First-principles data

(101) surface of α-cristobalite SiO2 with a single-silanol density of 4.9 nm⁻², Hf atom (in C6H19BHfN3O2; bonded to 3 N and O, and to O of the surface) of the adsorbed product of the step B-O-H* + Hf(NMe2)4 → B-O-Hf(NMe2)3* + HNMe2 (earlier: BCl3 binds at O-H and loses Cl as HCl, then H2O replaces the grafted group's Cl with OH, releasing HCl (twice)), coverage = 0.61/nm2 by r²SCAN ΔSCF on r²SCAN+rVV10 geometries (remark: its lab check passed, but had no case like this; its calibration, in a metal, may not carry over; the product may have lower forms; less sure for a transition metal in a compound) → Hf 4f7/2 BE (vs. E_vac of the adsorbate-free surface, one-point calibration to experiment) 20.86 eV